DFT results

(101) surface of α-cristobalite SiO$_2$ with 4.9 Q³ silanols/nm², band of the Si-O stretch of OH bonded to Si (mixed with the bend of OH bonded to Si; motion of the slab's own bonds; 5 modes per cell) at the reacting site after the step Ta-O-H* + HfCl4 → Ta-O-HfCl3* + HCl (earlier: TaCl5 binds at O-H and loses Cl as HCl, then H2O replaces the grafted group's Cl with OH, releasing HCl (four times)), 1.6 nm² cell | rev-vdW-DF2 (remark: not checked against measurements; the product may have lower forms) | absolute IR intensity A per cell (E-field perpendicular to the surface): 220 km/mol